Crystal & System & Method & Remark & 7th largest harmonic wavenumber of the guest species with the host immobilized [1/cm] & 8th largest harmonic wavenumber of the guest species with the host immobilized [1/cm] & 9th largest harmonic wavenumber of the guest species with the host immobilized [1/cm] \\
\hline
amorphous SiO2 of ordinary density, built by bond switching & one CO2 molecule, at one cell's lowest site, centred 2.68 Å from the nearest atom of the undisturbed glass, closest contact C to O 2.73 Å, at rest & r2SCAN+rVV10 & the glass is a bond-switching model & 110 & 90 & 80 \\